{"formula": "Mg4Pd2Ag3", "sg": "P-3m1", "case": "(10-10) surface, 11.7 Å film", "xc": "r²SCAN", "mean distance to the nearest neighbour [Å]": 2.706, "distance between the film's outermost nuclei [Å]": 10.43, "shortest distance between two atoms [Å]": 2.542}
{"formula": "GaInScZr (110) surface", "sg": "P4mm, no. 99", "case": "8.7 Å thin film", "xc": "HSE", "calculated band gap [eV]": 0.0}
{"formula": "AlCu2InTe4 (100) surface", "sg": "I-4, no. 82", "case": "12.2 Å thin film", "xc": "r²SCAN", "ionization energy [eV]": 4.9}
{"formula": "AlGa4Y", "sg": "Pmma, no. 51", "xc": "HSE", "density of states within about 0.4 eV of the Fermi level [states/eV per atom]": 0.302}
{"formula": "CeSn", "sg": "P63/mmc", "xc": "r²SCAN", "formation energy [eV per atom]": -0.4}
{"formula": "AlGe27C4", "sg": "Cm", "xc": "HSE", "density of states within about 0.4 eV of the Fermi level [states/eV per atom]": 0.090}
{"formula": "Ti4SiCN", "sg": "Cmc21", "xc": "HSE", "volume [Å³ per atom]": 12}
{"formula": "Al8Mo2Ti", "sg": "Cm, no. 8", "case": "Fe_Mo center (next to 12 Al), on 1 of 10 sublattice sites", "xc": "r²SCAN+rVV10", "remark": "doubtful: it includes the strain energy of another functional's geometry", "substitution energy [eV]": 1.1}
{"formula": "Br3FrSn", "sg": "Pm-3m, no. 221", "case": "Fr_i^0 center, simulation box of 35 atoms", "xc": "LAK", "calculated widest gap near the Fermi level [eV]": 1.321, "calculated gap between filled and empty levels [eV]": 0.000}
{"formula": "Nb4Ru5Co", "sg": "C2/m", "case": "(010) surface, 8.4 Å film", "xc": "HSE", "work function [eV]": 4.6}
{"formula": "S4SnTl2Zn", "sg": "C2, no. 5", "xc": "HSE", "lattice constant a [Å]": 9.634, "lattice constant b [Å]": 8.869, "lattice constant c [Å]": 7.044, "density [g/cm³]": 5.415, "mean distance to the nearest neighbour [Å]": 2.569, "mean distance from Zn to its 2 nearest neighbours [Å]": 2.349}
{"formula": "MoSn2", "sg": "I4/mcm, no. 140", "case": "Ge_Sn center, on 1 of 16 sublattice sites", "xc": "r²SCAN-L", "remark": "doubtful: it includes the strain energy of another functional's geometry", "substitution energy [eV]": 0.2}
{"formula": "AlB5V4", "sg": "Amm2, no. 38", "xc": "PET-MAD-S 1.6 (machine-learned potential)", "shear modulus (Hill average) [GPa]": 159.1, "Young's modulus (Hill average) [GPa]": 374.7, "highest zone-centre vibration of the computed cell [cm⁻¹]": 879.5, "Poisson's ratio (Hill average)": 0.178, "longitudinal speed of sound in a polycrystal [km/s]": 9.022, "transverse speed of sound in a polycrystal [km/s]": 5.648}
{"formula": "ZrPdGe", "sg": "P21/m", "xc": "r²SCAN", "density of states within about 0.4 eV of the Fermi level [states/eV per atom]": 0.325}
{"formula": "NiCu3", "case": "(001) film, about 13 Å thick ({10-10} on the underlying hexagonal axes), with Ag for the outermost Cu", "xc": "HSEsol", "density of states within about 0.2 eV of the Fermi level [states/eV per atom]": 0.273}
{"formula": "AsCuSr", "sg": "P63/mmc, no. 194", "xc": "WC", "density of states within about 0.2 eV of the Fermi level [states/eV per atom]": 0.084}
{"formula": "Cs2PdSb2 (010) surface", "sg": "Cmcm, no. 63", "case": "7.5 Å thin film", "xc": "HSE", "mean distance to the nearest neighbour [Å]": 3.062, "distance between the film's outermost nuclei [Å]": 5.977, "shortest distance between two atoms [Å]": 2.688}
{"formula": "Fe2K2O5Rb4", "sg": "Cm, no. 8", "xc": "r²SCAN+rVV10", "largest spin moment on one atom [μB]": 3.241}
{"formula": "CaCo4LaP4", "sg": "P4/mmm, no. 123", "case": "V_Ca^0 center, 40-atom supercell, referenced to the pure elements", "xc": "r²SCAN", "formation energy [eV]": 3.3}
{"formula": "β-O2Pb", "sg": "P42/mnm, no. 136", "case": "Mg_Pb center, on 1 of 8 sublattice sites", "experiment": "undoped O2Pb (β, P42/mnm): optical gap = 1.7 eV", "xc": "HSE", "calculated widest gap near the Fermi level [eV]": 0.387, "calculated gap between filled and empty levels [eV]": 0.387, "net spin moment of the cell [μB]": 2, "largest spin moment on one atom [μB]": 0.869}
{"formula": "MoRu4Ti5", "sg": "P4/mmm, no. 123", "xc": "HSE", "calculated band gap [eV]": 0.0}
{"formula": "Ag2Au3Sn", "sg": "C2, no. 5", "xc": "GGA-PBEsol", "remark": "doubtful: two programs disagree under PBEsol", "extinction coefficient at 589 nm": 4.141, "refractive index at 193 nm": 1.384}
{"formula": "ordered Cd0.25Hg0.75Te (11-20) surface", "sg": "R3m, no. 160", "case": "11.5 Å thin film", "xc": "r²SCAN+D3(BJ)-ATM", "electron affinity [eV]": 4.3}
{"formula": "CuNi", "sg": "P63/mmc, no. 194", "xc": "HSE", "calculated band gap [eV]": 0.0}
{"formula": "Al7P2As5", "sg": "I-4m2", "case": "neutral P interstitial, 70-atom cell, from the pure elements", "xc": "GGA-PBEsol", "formation energy [eV]": 2.7}
{"formula": "Al3C4Nb8Ru", "sg": "Imm2, no. 44", "case": "Ta_Nb center (site 3 of 4), 12.5% Ta substitution", "xc": "rev-vdW-DF2", "density of states within about 0.4 eV of the Fermi level [states/eV per atom]": 0.423}
{"formula": "Ba2Ga4Si3Zn", "sg": "P-4m2, no. 115", "case": "V_Si^0 center (5-fold site), simulation box of 30 atoms", "xc": "r²SCAN", "density of states within about 0.4 eV of the Fermi level [states/eV per atom]": 0.342}
{"formula": "PdNiCu2", "sg": "R-3m", "case": "(11-20) surface, 7.8 Å film", "xc": "LDA", "magnetic moment [μB per atom]": 0.1}
{"formula": "Cs2PdTeO6", "sg": "P-3m1", "xc": "GGA-PBEsol", "calculated widest gap near the Fermi level [eV]": 2.156, "calculated gap between filled and empty levels [eV]": 2.156}
{"formula": "YAlC", "sg": "Cmcm", "xc": "PET-OMAD-S (machine-learned potential)", "remark": "without LO-TO splitting", "highest zone-center phonon [cm⁻¹]": 603}
{"formula": "InNSr", "case": "film with its surfaces parallel to the (100) planes, thickness ≈ 10 Å, indices referred to the ordered cell", "xc": "MS0", "work function [eV]": 2.9}
{"formula": "Al3AsGa2Sb4 (010) surface", "sg": "Cm, no. 8", "case": "4.3 Å thin film", "xc": "sX-LDA", "calculated band gap [eV]": 1.8}